Simulation summary

Within r2SCAN meta-GGA, Sc-doped wurtzite AlN with Sc on 16.7% of cation sites, filling adjacent (0001) planes one after another (stress-free, Al40Sc8N48 cell) is found to have a static permittivity perpendicular to c (at fixed strain) of 8.81 and a static permittivity along c (at fixed strain) of 10.07.

Within r2SCAN ΔSCF, a defect pair of F substituting for O and a Ti vacancy in anatase (titanium(IV) oxide) (charge -3, atom: O with 2 Ti at 1.80 to 1.84 Å, 2.0 Å from the defect) (remark: such values missed their lab check) is found to have a core-level O 1s binding-energy shift (relative to the perfect crystal) of -0.46 eV, an initial-state part of the O 1s shift (relative to the perfect crystal) of -0.35 eV and a final-state (screening) part of the O 1s shift (relative to the perfect crystal) of -0.11 eV.

Within optB88-vdW//rev-vdW-DF2, the surface reaction CH2CHCCH2(ads) + O(ads) → CH2CHCCH(ads) + OH(ads) on Ir(211) (remark: not checked against measurements) is found to have a reaction energy (each species adsorbed separately) of -0.06 eV.

2D GeS (monolayer, SnS prototype) (at +4% strain along the armchair axis with the other axis held, uniform polarization reversal at fixed lattice, s is the path length over all atoms) was studied in r2SCAN+rVV10 (remark: not checked against measurements), where its polar displacement of the metals along the armchair axis at s = 0.22 Å equals 0.69 Å, its polar displacement of the metals along the armchair axis at s = 0.49 Å equals 0.53 Å, its polar displacement of the metals along the armchair axis at s = 0.82 Å equals 0.29 Å, its polar displacement of the metals along the armchair axis at s = 1.38 Å equals 0.02 Å and its polar displacement of the metals along the armchair axis at s = 1.79 Å equals 0.00 Å.

Within r2SCAN meta-GGA, N substituting for O in α-tellurium(IV) oxide (remark: this charge state isn't settled) is found to have a Bader charge of the N atom (defect charge +5) of 0.52 e, a Bader charge of the N atom (defect charge +2) of -0.41 e and a Bader charge of the N atom (defect charge -1) of -1.50 e.

Within r2SCAN+rVV10, the ligand transfer F* + Si(CH3)4 → CH3* + SiF(CH3)3, which hands CH3 to a top Mg atom (originally bonded to 5 F) on MgF2(110) (1.58 nm² cell) (remark: this method missed its lab check on barriers) is found to have an activation barrier (from the adsorbed state) of 2.52 eV, a transition-state energy (relative to the separated reactants) of 1.58 eV, a reverse barrier (from the adsorbed products) of 0.66 eV and an overall barrier (largest rise from any state to a later one, desorption included) of 2.52 eV.

the oxidation of the Si-Ge bond in the SiGe cluster model SiH(GeH3)(SiH3)-GeH3 by aqueous peracetic acid (3 further explicit waters, etchant at 1 mol/L, one-step oxidation) was studied in LC-ωPBE-D3(BJ)/SMD//B3LYP-D4 (remark: this method missed its lab check; the change with temperature is unreliable; ωB97M-V's barriers for Ge and SiGe are far above those from measured etch rates), where its log10 of the Eyring rate per bond in s⁻¹ (80 °C, 1 mol/L of etchant) equals -9.9.

Within PBEsol ΔSCF on r2SCAN+rVV10 geometries, a surface Zn atom (bonded to 4 O, and to O of the adsorbate; 2.5 Å below the adsorbate-free surface's top heavy atom) beside reacted CO (turned into CHO2 (with OH from the slab, on In and Zn)) on a-InGaZnO4 (6.9 OH/nm²) (coverage 0.86 per nm²) (remark: its lab check passed, but had no case like this; one small patch, and a learned potential made the glass; the surface is metastable, as it has a lower form; its calibration, in a metal, may not carry over; other products may be lower) is found to have a core-level Zn 2p3/2 binding energy (from the vacuum level of the adsorbate-free surface, calibrated to one measured line) of 1025.84 eV.

The reaction Si-H + H2 → Si-H + H2 of one molecule with one Si-H bond in H12Si108 model of a-Si:H with 10% H (lowest found in a search over such bonds) was studied in PBE0-D3(BJ) on r2SCAN+rVV10 geometries (remark: the same calculation in r2SCAN+rVV10 missed its lab check on reaction energies; a learned potential made the glass; some cells of the glass have a lower form; an exchange, so it measures only a rearrangement of the glass), where its reaction energy (from the free gas and the empty glass, with the by-product removed to the gas, negative if favourable) equals 0.00 eV.

the reaction Rh(acac)3(g) + 9 NH3(g) → Rh(s) + 9 HCN(g) + 6 CO(g) + 39/2 H2(g) (acac: acetylacetonate) was studied in RPBE//rev-vdW-DF2 (remark: this method missed its lab check, putting depositions too far uphill), where its electronic reaction energy equals 25.46 eV, its reaction free energy with each gas at 1 bar (200 °C) equals 4.39 eV, its reaction free energy with each gas at 1 bar (300 °C) equals 1.01 eV and its reaction free energy with each gas at 1 bar (400 °C) equals -2.40 eV.

The reaction Hf(NMe2)4 → C8H23HfN4* + H* (by C-H scission; Hf(NMe2)4 = tetrakis(dimethylamido)hafnium) at a full inhibitor layer of trichloro(propyl)silane (bound by Si(nPr)Cl3 → SiC3H7Cl2* + Cl*; 2.0 per nm²) on clean (111) facet of Cu (1.48 nm² cell, gas at 10 Pa) was studied in transition-state theory on rev-vdW-DF2//r2SCAN+rVV10 (remark: not checked against measurements; an unconfirmed saddle; the inhibitors move aside, over an unknown barrier; with estimated vibrations), where its Arrhenius activation energy of the reaction from the adsorbed state (250 °C) equals 0.38 eV, its log10 of the rate constant of the reaction from the adsorbed state in s⁻¹ (250 °C) equals 6.2, its log10 of the reverse rate constant in s⁻¹ (250 °C) equals 8.7 and its log10 of the reaction probability per collision (250 °C) equals -7.8.

columnar-ordered La-substituted wurtzite AlN (La on 25% of cation sites, filled columns parallel to the c axis) (stress-free, Al36La12N48 cell, uniform polarization reversal through the layered hexagonal structure) was studied in HSE06 on r2SCAN+rVV10 geometries (remark: not checked against measurements), where its switching barrier equals 311.7 meV per formula unit.

the conversion of CH3C(O)OOH and SnH3(GeH3) to CH3COOH and SnH3(OGeH3) in an aqueous medium (undissociated molecules at 1 mol/L in pure water, no explicit solvent) was studied in LC-ωPBE-D3(BJ)/SMD//B3LYP-D4 (remark: checked against only a few measurements), where its Gibbs energy of reaction at 25 °C equals -334.8 kJ/mol.

Within CCSD(T)//ωB97X-D3(BJ), the gas-phase dissociative ionization e⁻ + BMe2(NHMe) → BMe2⁺ + NHMe + 2 e⁻ (remark: not checked against measurements) is found to have a thermochemical threshold energy at 0 K of 11.67 eV.

Within DFT (PBEsol), the band of the antisymmetric Al-O stretch of OH bonded to two Al (mixed with the skeletal bend at Al bonded to six O; bend of OH bonded to two Al; one mode per cell) at the reacting site after the step O-H* + O-HfCl3* → (O)2HfCl2* + HCl (earlier: HfCl4 binds at O-H and loses Cl as HCl) on OH-terminated α-Al2O3(0001) with 15.3 bridging OH nm⁻² (1.4 nm² cell) (remark: not checked against measurements; the product may have lower forms; less sure, as it couples to atoms that were held) is found to have an infrared intensity (per cell, field normal to the surface) of 5.2 km/mol.

Within ωB97M-V/SMD//B3LYP-D4, Si-N hydrolysis in Si(OSiH3)2(OH)-NHSiH3 (SiON cluster model, aqueous, H3PO4-assisted) (3 further explicit waters, etchant at 1 mol/L, associative path) (remark: this method missed its lab check; ωB97M-V's Si-N barriers are far below those from measured etch rates) is found to have a gas-phase electronic part of the Gibbs energy barrier at 25 °C of -53.2 kJ/mol, a continuum solvation part of the Gibbs energy barrier at 25 °C of 32.0 kJ/mol, a zero-point part of the Gibbs energy barrier at 25 °C of 17.2 kJ/mol, a thermal enthalpy part of the Gibbs energy barrier at 25 °C of -2.9 kJ/mol and an entropic (-TΔS) part of the Gibbs energy barrier at 25 °C of 65.0 kJ/mol.

The reaction O-H* + Hf(NEtMe)4 → O-Hf(NEtMe)3* + HNEtMe (Hf(NEtMe)4 = tetrakis(ethylmethylamido)hafnium) at a full inhibitor layer of acetylacetone (enol) (bound by Hacac + OH* → C5H7O2* + H2O; 3.3 per nm²) on a-HfO2 (6.7 OH/nm²) (1.19 nm² cell) was studied in r2SCAN+rVV10 (remark: a surface atom is drawn up, over an unknown barrier; an unconfirmed saddle; one patch of a glass that a learned potential made), where its reacting H-N distance at the transition state equals 1.37 Å, its reacting Hf-O distance at the transition state equals 2.23 Å, its reacting O-H distance at the transition state equals 1.16 Å and its reacting Hf-N distance at the transition state equals 2.25 Å.

gaseous SFCl (name: chlorofluorosulfur) was studied in CCSD(T)//ωB97X-D3(BJ) (remark: not checked against measurements), where its vertical ionization energy equals 9.87 eV and its anion vertical detachment energy equals 3.61 eV.

The etch step (*Si)2(*SiH)SiH + NH3(g) → (*Si)2SiH(NH2) + *SiH2 (NH3 breaking the Si-Si dimer bond) on Si(100)-(2×1) passivated with one H per dimer atom (two per dimer) (1.18 nm² cell) was studied in r2SCAN+rVV10, where its zero-point correction to the activation barrier (from the adsorbed state) equals 0.03 eV, its zero-point correction to the transition-state energy (relative to the separated reactants) equals 0.09 eV, its zero-point correction to the adsorption energy before reaction equals 0.06 eV and its zero-point correction to the reaction energy (from the separated reactants to the product) equals -0.03 eV.

Within ωB97X-D3(BJ), the transition state of the gas-phase silylation Ti(N(CH3)2)3Cp + SiH4 → Ti(N(CH3)2)2(SiH3)Cp + HN(CH3)2 (singlet path) is found to have a H-N distance (forming bond) of 1.20 Å and a H-N Mayer bond order (forming bond) of 0.47.

CO on amorphous SiO2 (4.1 F per nm²) (coverage 0.69 per nm², intact) was studied in r2SCAN+rVV10 (remark: one small patch, and a learned potential made the glass; the surface is metastable, as it has a lower form), where its deformation energy of the surface equals 0.00 eV, its deformation energy of the adsorbate equals 0.00 eV, its interaction energy of the deformed adsorbate and surface equals -0.20 eV, its nonlocal dispersion term of the adsorption energy equals -0.16 eV, its zero-point energy change on adsorption equals 0.02 eV and its highest harmonic wavenumber of the adsorbate equals 2187 cm-1.

tetragonal (P42/nmc) HfO2 with Al on 12.5% of the cation sites and compensating vacancies on 3.12% of the O sites (clamped to the polar phase's (111) plane at 0% biaxial strain, in its own lowest orientation, one quasi-random Hf28Al4O62 cell) was studied in r2SCAN+rVV10 (remark: not checked against measurements; the tetragonal cell is distorted, and is tetragonal only on average), where its shortest edge of the pseudocubic cell equals 5.022 Å, its middle edge of the pseudocubic cell equals 5.076 Å and its longest edge of the pseudocubic cell equals 5.174 Å.

Within DD-r2SCAN, a defect pair of N substituting for O and H at an interstitial site in cubic yttrium sesquioxide (in its lowest form at each charge) (remark: the pair may not be bound; not checked against measurements) is found to have a lowest principal value of the elastic dipole (positive if it expands the crystal) (charge -2, Fermi level at the valence band top) of 5.6 eV, a middle principal value of the elastic dipole (positive if it expands the crystal) (charge -2, Fermi level at the valence band top) of 8.4 eV and a highest principal value of the elastic dipole (positive if it expands the crystal) (charge -2, Fermi level at the valence band top) of 10.5 eV.

Within r2SCAN meta-GGA, an additional Cl atom in a-Ta36Si14N50 (in one cell, at the highest saddle of the easiest endless path, with nearby atoms Si 2.12, N 2.29, Ta 2.45, Ta 2.85, Ta 3.09 Å away) (remark: a learned potential made the glass; no mode is imaginary here, as the unstable one also moves the host) is found to have a vibrational frequency of Cl in the fixed host (lowest of three modes) of 165 cm⁻¹, a vibrational frequency of Cl in the fixed host (middle of three modes) of 343 cm⁻¹ and a vibrational frequency of Cl in the fixed host (highest of three modes) of 418 cm⁻¹.